Computed values

[BEEF-vdW, on RPBE's structures] Fe5Al8 (I-43m), (110) surface: BEEF-vdW nitrogen adsorption energy E_ads = -1.20 eV
[BEEF-vdW, on RPBE's structures] ZrNi4As2 (P42/mnm), (211) surface: BEEF-vdW nitrogen adsorption energy E_ads = -0.27 eV